First-principles data

[rev-vdW-DF2] CHCH2CO_ads on iridium (100) (remark: this method missed its lab check): formation energy w.r.t. CH4(g) + H2O(g) + H2(g) = 2.48 eV